Task: estimate the rev-vdW-DF2 result for Al(CH3CH(CH2)CH3)3 adsorbed on Al-terminated RuAl(100) precovered with 2.5 (Cp) per nm² (cell cross-section 1.61 nm^2) (remark: this method missed its lab check on clean surfaces; it binds differently on the clean surface).
Answer: change in adsorption energy from the clean surface (positive if weaker) 0.76 eV

Q: What does rev-vdW-DF2 give for SiH₃SiH₂ adsorbed on Si-terminated CoSi₂(111) precovered with 2.7 (Cp) per nm² (cell cross-section 1.49 nm^2) (remark: this method missed its lab check on clean surfaces; the layer rearranges into a higher form than its reference, and a lower one may exist; a bond is so stretched that an adsorbate may be little more than its pieces; the search may have missed a lower arrangement of the layer; the clean surface was searched harder than the layer; the clean surface's cell may differ in width)?
A: The change in adsorption energy from the clean surface (positive if weaker) is 0.85 eV.

Q: What does RPBE//rev-vdW-DF2 give for Rh(MeCp)(chd) adsorbed on Rh(211) precovered with 1.7 (MeCp) per nm² (1.78 nm² cell, chd: 1,3-cyclohexadiene) (remark: the same calculation in rev-vdW-DF2 missed its lab check on clean surfaces; an adsorbed state may be short-lived; an adsorbate's ring lies on the surface, and has nearly left its metal; the layer has a lower arrangement that the search missed)?
A: The change in adsorption energy from the clean surface (positive if weaker) is 0.50 eV.

Task: estimate the rev-vdW-DF2 result for Ru(C6H6)(chd) adsorbed on Ru(10-15) precovered with 1.2 chd per nm² (1.69 nm² cell, chd: 1,3-cyclohexadiene) (remark: this method missed its lab check on clean surfaces; an adsorbate's ring lies on the surface, and has nearly left its metal; an adsorbed state may be short-lived).
Answer: change in adsorption energy from the clean surface (positive if weaker) 0.81 eV

Q: What does optB88-vdW//rev-vdW-DF2 give for a SiHCl₃ adsorbate on Si-terminated NbSi₂(101̄2) bearing 16.3 F atoms nm⁻² (cell cross-section 1.53 nm^2) (remark: the same calculation in rev-vdW-DF2 missed its lab check on clean surfaces; the surface itself rearranges; an adsorbed state may be short-lived; the layer has a lower arrangement that the search missed; may include a further rebuilding of the surface)?
A: The change in adsorption energy from the clean surface (positive if weaker) is 0.07 eV.

Q: What does RPBE//rev-vdW-DF2 give for BH2 adsorbed on Mo(321) precovered with 3.0 (CH3)3CN per nm² (1.67 nm² cell) (remark: the same calculation in rev-vdW-DF2 missed its lab check on clean surfaces; the layer rearranges into a lower form than its reference; the search may have missed a lower arrangement of the layer; the clean surface's cell may differ in width)?
A: The change in adsorption energy from the clean surface (positive if weaker) is -0.05 eV.

Task: estimate the r2SCAN+rVV10//rev-vdW-DF2 result for COOH on Ir(211) at an initial Cp coverage of 1.6 nm⁻² (cell cross-section 1.82 nm^2) (remark: the same calculation in rev-vdW-DF2 missed its lab check on clean surfaces; the clean surface's cell may differ in width).
Answer: change in adsorption energy from the clean surface (positive if weaker) -0.06 eV

Task: estimate the optB88-vdW//rev-vdW-DF2 result for a Ta(CH₃)₃Cl₂ adsorbate on Si-terminated TaSi₂(101̄2) bearing 13.8 H atoms nm⁻² (cell cross-section 1.53 nm^2) (remark: the same calculation in rev-vdW-DF2 missed its lab check on clean surfaces; it binds differently on the clean surface).
Answer: change in adsorption energy from the clean surface (positive if weaker) 0.34 eV

Task: estimate the optB88-vdW//rev-vdW-DF2 result for SiH3Cl adsorbed on Ru/Si-terminated CsCl-type RuSi(110) precovered with 13.4 O per nm² (0.97 nm² cell) (remark: the same calculation in rev-vdW-DF2 missed its lab check on clean surfaces; the surface itself rearranges; the layer rearranges into a lower form than its reference; it may split as it lands; an adsorbed state may be short-lived; the layer has a lower arrangement that the search missed; may include a further rebuilding of the surface; it binds differently on the clean surface).
Answer: change in adsorption energy from the clean surface (positive if weaker) 1.06 eV

Task: estimate the RPBE//rev-vdW-DF2 result for adsorbed Al(CH₃)₂Cl on Al₃Sc(111) (mixed Al/Sc termination, Al precoverage 16.4 nm⁻²) (cell cross-section 1.16 nm^2) (remark: the same calculation in rev-vdW-DF2 missed its lab check on clean surfaces; the surface itself rearranges; an adsorbed state may be short-lived; it binds differently on the clean surface).
Answer: change in adsorption energy from the clean surface (positive if weaker) -0.22 eV